DFT results

| Compound | System | Method | Remark | Result |
|---|---|---|---|---|
| gas-phase ligand exchange Ir(acac)(cod) + SiH(CH3)3 → IrH(cod) + Si(CH3)3(OC(CH3)(CHC(CH3)(O))) | acac: acetylacetonate, cod: 1,5-cyclooctadiene | ωB97M-V//ωB97X-D3(BJ) | not checked against measurements; one step's saddle wasn't found in DFT | transition-state enthalpy at 298 K (relative to the separated reactants, singlet path, step 2 of 2) 87.4 kJ/mol |
| ligand redistribution NbI5(g) + BCl3(g) → NbClI4(g) + BCl2I(g) | - | PBE0-D3(BJ)//ωB97X-D3(BJ) | not checked against measurements | transition-state enthalpy at 298 K (relative to the separated reactants, singlet path, step 1 of 2) 1.0 kJ/mol |
| Rh(acac)(cod) + SiHCl3 → Rh(SiCl3)(cod) + Hacac (gas phase) | Hacac: acetylacetone (enol), acac: acetylacetonate, cod: 1,5-cyclooctadiene | r2SCAN-D4//ωB97X-D3(BJ) | not checked against measurements | transition-state enthalpy at 298 K (relative to the separated reactants, singlet path, step 2 of 2) 53.6 kJ/mol |
| gas-phase ligand exchange Rh(MeCp)(chd) + AlCl3 → Rh(chd)Cl + Al(MeCp)Cl2 | chd: 1,3-cyclohexadiene | r2SCAN-D4//ωB97X-D3(BJ) | not checked against measurements; one step's saddle wasn't found in DFT | transition-state enthalpy at 298 K (relative to the separated reactants, singlet path, step 1 of 2) -24.1 kJ/mol |